Computed values

r2SCAN+rVV10 gives a surface Ru atom (bonded to 9 Ru, and to O of the adsorbate; 1.2 Å below the adsorbate-free surface's top heavy atom) beside intact adsorbed Si(OEt)4 on Ru(0001)-(2×2) with 0.25 ML of O in hcp sites (coverage 0.99 per nm²) a shortest bond length Ru-Ru of 2.58 Å, a longest bond length Ru-Ru of 2.72 Å and a bond length Ru-O (to the adsorbate) of 2.42 Å. DD-RSH-CAM gives substitutional Cr on the Al site in alpha-Al2O3 (#167) (remark: the carriers may be the host's own; a charge may not be stable; this method missed its lab check) a highest stable charge of 2 e. DFT (r2SCAN) predicts that Cu at the Σ5 (210)[001] symmetric tilt grain boundary in fcc Rh (one solute atom per 0.81 nm²) (remark: this method missed its lab check) has a segregation energy from a substitutional site in bulk Rh (negative if bound) (most stable site) of -0.21 eV. r2SCAN+rVV10 gives tricarbonyl(trimethylenemethane)ruthenium adsorbed on a full inhibitor layer of butanal (bound by butanal → C4H7O* + H*; 3.8 per nm²) on bare C54 TiSi2(001) surface (1.57 nm² cell) (remark: the inhibitors move aside, over an unknown barrier; the slab has a lower form) a shortest distance from the molecule's H to an inhibitor's O of 2.26 Å, a height of the precursor's Ru above the undisturbed layer's top heavy atom of 0.5 Å and a net Bader charge of the adsorbed molecule of -0.03 e. transition-state theory on r2SCAN+rVV10 predicts that (cyclopentadienyl)tris(dimethylamido)hafnium adsorbed on dried amorphous SiO2, with strained, exposed Si and 1.4 free OH per nm² (1.45 nm² cell, gas at 10 Pa) (remark: not checked against measurements; one patch of a glass that a learned potential made; the adsorbed molecule has a nearly broken bond; the slab has a lower form) has a log10 of the equilibrium fractional coverage by the intact molecule, ignoring reactions (250 °C) of 0.0. DFT (r2SCAN) predicts that an In atom (bonded to 4 O; to 5 O without the defect; 2.48 Å from the defect) at an O vacancy holding one H (charge +1; as H on metal; the missing O was bonded to 2 In and 1 Ga; nearest metals Ga at 1.8 Å, In at 2.6 Å, In at 2.6 Å, Ga at 2.9 Å and In at 3.6 Å) in amorphous In-Ga oxide (In:Ga = 3:1) (remark: such values missed their lab check, which had only other elements; a learned potential made the glass) has a quadrupole coupling C_Q of ¹¹⁵In of 244 MHz and a field-gradient asymmetry η of 0.81. PBEsol ΔSCF on r2SCAN+rVV10 geometries predicts that a Zr atom (bonded to 4 Cl, and to 2 N of the surface) of intact adsorbed ZrCl4 on silicon (100) surface (2×1) whose dimers each carry one hydrogen atom and one NH2 group, with all the groups on the same side of the row (coverage 0.85 per nm²) (remark: not checked against measurements; less sure, as electrons probably drifted into a level that the hole pulls down; less sure for a transition metal in a compound) has a core-level Zr 3d5/2 binding-energy shift (relative to Zr bonded to 4 Cl in gaseous ZrCl4) of -3.12 eV. LAK + Landauer transport predicts that the bcc Mo(110) / 3 atomic planes of N-terminated rock-salt TiN(111) / fcc Cu(111) junction (listed from the bottom up, matched at 10:9:12 surface cells, strained by up to 1.9%, each crystal's close-packed rows turned from the last one's by 0° then 29°) (remark: the same calculation in r2SCAN missed its lab check on sharp joins of pure metals; an idealized interface) has a specific resistance of 8.16 fΩ m², a mean electron reflection probability (incident from the lower Mo) of 90.2 %, a mean electron reflection probability (incident from the upper Cu) of 90.1 % and a Landauer conductance per area of 0.1105 ×10¹⁵ S/m². DFT (r2SCAN) gives substitutional V on the Al sublattice at an anti-phase boundary on (110) in cubic RhAl (#221) (with a shift of 1/2[1-11], after sliding sideways from the ideal structure) a magnetic moment of V (far from the fault) of 1.79 μB. PBEsol (partly with r2SCAN force constants) + T-matrix and Boltzmann transport predicts that substitutional F on the As site in cubic BAs (charge -1, 1 unpaired electron, F relaxed off the site, no free-carrier scattering, 1e20 defects/cm³) (remark: the same calculation in r2SCAN missed its lab check on dopants that give free carriers; leaves out scattering by the defect's spin or reorientation) has a mean phonon-defect scattering rate (1.5 THz) of 1.9 ns⁻¹, a mean phonon-defect scattering rate (2 THz) of 7.8 ns⁻¹, a mean phonon-defect scattering rate (3 THz) of 120 ns⁻¹, a mean phonon-defect scattering rate (4 THz) of 110 ns⁻¹, a mean phonon-defect scattering rate (6 THz) of 92 ns⁻¹ and a mean phonon-defect scattering rate (8 THz) of 76 ns⁻¹. DFT (r2SCAN) predicts that an O atom (bonded to 1 In, 1 Ga and 1 Zn; 3.96 Å from the defect) at an O vacancy (charge 0; the missing O was bonded to 3 Ga; nearest metals Ga at 1.6 Å, Ga at 1.6 Å, Ga at 2.4 Å, Ga at 3.2 Å and Zn at 3.4 Å) in amorphous mixed oxide of indium, gallium and zinc in the atomic proportions 1:2:1 (remark: not checked against measurements; a learned potential made the glass; with the core hole its sign may differ) has an initial-state O 1s binding-energy shift (relative to its element's mean in the defect-free film) of -0.10 eV and an initial-state O 1s binding-energy shift (relative to the same atom without the defect) of 0.02 eV. rev-vdW-DF2 predicts that the reaction Al(CH3)2* + CuCl* → Al(CH3)2Cl* + Cu* on the Al-terminated θ-CuAl2(001) surface (remark: the saddle is only one stage's, and another may be higher; DFT didn't follow the whole path) has a Cu-Cl distance in the transition state (breaking bond) of 2.39 Å, a Al-Cl distance in the transition state (forming bond) of 2.99 Å, a magnitude of the transition state's imaginary frequency (rigid slab) of 59 cm-1, a net Bader charge on the adsorbate in the transition state of -1.30 e and a zero-point correction to the forward barrier of -0.02 eV. r2SCAN ΔSCF on r2SCAN+rVV10 geometries predicts that an O atom (bonded to C, and to Mo of the surface) of intact adsorbed Mo(CO)6 on clean Mo(110) (coverage 0.89 per nm²) (remark: its lab check passed, but had no case like this; partly dissociated, with a bond stretched by over 18%) has a core-level O 1s binding energy (from the Fermi level, calibrated to one measured line) of 531.03 eV. LAK on r2SCAN geometries gives an In atom (bonded to 5 O at 2.09 to 2.26 Å) in amorphous In-Ga-Zn oxide (In:Ga:Zn = 3:2:1) (defect-free, quenched sample 2) (remark: such values missed their lab check, which had only other elements; a learned potential made the glass) a quadrupole coupling C_Q of ¹¹⁵In of -175 MHz. ωB97M-V/C-PCM//B3LYP-D4 predicts that the aqueous cleavage of the Si-Si bond of SiH2(OH)-SiH2BH3⁻ (a cluster model of boron-doped silicon) by OH⁻ (3 further explicit waters, etchant at 1 mol/L, an alternative to the lowest path found, associative path) (remark: this method missed its lab check; continuum solvation is poor at so high a charge) has a Gibbs energy barrier at 25 °C (largest rise from the reactants or any minimum reached first) of 88.7 kJ/mol. DD-r2SCAN + one-dimensional multiphonon theory with HSE06 coupling predicts that an O self-interstitial in monoclinic HfO2 (net spin 1 μB at charge +1 and 0 μB at charge 0) (remark: one vibration describes it poorly; the host also self-traps holes; from an extrapolated curve; near or past the s-wave limit, so it only shows fast capture; such values missed their lab check badly, and real capture can be far faster) has a direct multiphonon capture cross-section at 300 K (hole capture at charge 0) of 2.2e-14 cm². hybrid DFT (HSE06) predicts that substitutional Ge on the P site in GaP (remark: a charge may not be stable; not checked against measurements) has a transition level above valence band (+1/0) of 0.10 eV and a transition level below conduction band (+1/0) of 2.16 eV. In experiments on GaP (F-43m), the defect level below the conduction band is 0.204 eV (for Ge, donor). r2SCAN+rVV10 predicts that P42/nmc tetragonal Hf0.5Zr0.5O2 containing 6.25% silicon on the metal sites (clamped to the polar phase's (111) plane at +1% biaxial strain, in its own lowest orientation, one quasi-random Hf15Zr15Si2O64 cell) (remark: the tetragonal cell is distorted, and is tetragonal only on average) has a mean Born effective charge of Si of 3.80 e, a mean Born effective charge of Hf of 5.23 e, a mean Born effective charge of Zr of 5.33 e and a mean Born effective charge of O of -2.59 e. rev-vdW-DF2 gives CH2CHCH adsorbed on Ir(211) (remark: this method missed its lab check) a formation energy (against CH4(g) and H2(g)) of 1.47 eV. LAK + Boltzmann transport with a constant mean free path gives Sc3RuC4 (C2/m) (r2SCAN structure, axes b < c < a) (remark: not checked against measurements) a transverse orbital magnetoresistance Δρ/ρ (averaged over three axes, with field times mean free path at 100 T nm) of 2.0 %, a transverse orbital magnetoresistance Δρ/ρ (averaged over three axes, with field times mean free path at 1000 T nm) of 53 %, a longitudinal orbital magnetoresistance Δρ/ρ (averaged over three axes, with field times mean free path at 100 T nm) of 0.95 % and a longitudinal orbital magnetoresistance Δρ/ρ (averaged over three axes, with field times mean free path at 1000 T nm) of 16 %. scalar-relativistic r2SCAN predicts that a two-atom system of uncharged Fe and Tl in free space (lowest electronic state found) has a highest occupied orbital energy (0.8 Å apart) of -4.60 eV, a highest occupied orbital energy (0.9 Å apart) of -4.59 eV, a highest occupied orbital energy (1 Å apart) of -5.20 eV, a highest occupied orbital energy (1.1 Å apart) of -5.30 eV, a highest occupied orbital energy (1.2 Å apart) of -5.09 eV and a highest occupied orbital energy (1.3 Å apart) of -4.32 eV. RPBE//rev-vdW-DF2 gives the (100) facet of cubic Mo3Si (#223) (outer planes as cut: Mo2Si/Mo/Mo2Si/Mo at depths of 0.0/1.2/2.4/3.7 Å) (remark: not checked against measurements) a work function of 4.46 eV. r2SCAN+rVV10 predicts that the etch step *NbCl + *Cl → NbCl2(g) (the Nb is an adatom, and takes Cl from the terrace) on Nb(110) with its terrace covered by 0.8 Cl per nm² (1.23 nm² cell) (remark: not checked against measurements; the open-shell product is less sure) has an overall barrier (largest rise from any state to a later one, desorption included) of 5.56 eV. RPBE//rev-vdW-DF2 predicts that the reaction Mo(N(CH3)2)* → Mo* + N(CH3)2* on Si-terminated hexagonal MoSi2(10-11) (remark: the saddle has no imaginary mode on a rigid slab) has an activation barrier from the adsorbed reactant of 1.03 eV. DFT (r2SCAN) predicts that HfO2:(La,Nb) in the polar Pca2₁ phase, on 3.12% and 3.12% of cation sites respectively (stress-free, one quasi-random Hf30LaNbO64 cell, single domain, axis 1 the long one and 3 along the polarization as counted from fluorite) (remark: not checked against measurements) has an elastic constant C44 of 93 GPa, an elastic constant C55 of 87 GPa and an elastic constant C66 of 129 GPa. DFT-LDA gives Lu-substituted AlN in the layered hexagonal phase, kept flat, with Lu at 8.33% cation-site occupancy (clamped to the wurtzite phase's (0001) plane at +3% biaxial strain, one quasi-random Al44Lu4N48 cell) (remark: not checked against measurements) an energy relative to the wurtzite film of 160.9 meV per formula unit. r2SCAN-D4//ωB97X-D3(BJ) gives the appearance of F⁺ from gaseous C3F6 under electron impact (co-products: CF3CCF2 + 2 e⁻) (parent molecule: hexafluoropropene) a thermochemical threshold energy at 0 K of 22.48 eV. r2SCAN-D4//ωB97X-D3(BJ) gives WF6 + HN(CH3)2 → W(N(CH3)2)F5 + HF (protonolysis, gas phase) (remark: the same calculation in ωB97M-V missed its lab check on transition metals' reaction enthalpies) a reaction enthalpy at 298 K of 22.3 kJ/mol. PBEsol + spin-orbit coupling + Landauer transport gives IrAl (CsCl type) (1 0 0) APB, Al-rich, displacement vector 1/2[1 -1 1] (remark: the same calculation in r2SCAN missed its lab check on pure metals' clean boundaries) a specific resistance of 3.49 fΩ m², a mean electron reflection probability of 53.0 % and a Landauer conductance per area of 0.1519 ×10¹⁵ S/m². RPBE + Boltzmann transport gives tetragonal WSi2 (I4/mmm) (remark: the same calculation in r2SCAN missed its lab check) a phonon-limited resistivity at 373 K (along a) of 19.2 μΩ cm, a phonon-limited resistivity at 373 K (along c) of 12.6 μΩ cm and a phonon-limited resistivity at 373 K (averaged over directions) of 16.3 μΩ cm. RPBE at r2SCAN's lattice gives substitutional N on the O site paired with substitutional N on the O site in cuprite Cu2O (charge -1, D2d symmetry, local vibrational mode: the highest of 3, 2-fold degenerate) (remark: its lab check passed, but had no case like this) a harmonic wavenumber of 709 cm-1. hybrid DFT (HSE06) predicts that a W interstitial defect in C-type Dy2O3 (remark: a lower state may be missing; spin-orbit coupling matters here, and is left out; less sure for a partly filled d or f shell; an unsure finite-size correction; the host's gap may be too narrow; this method missed its lab check) has a transition level above valence band (+6/+5) of 1.48 eV and a transition level below conduction band (+6/+5) of 4.00 eV.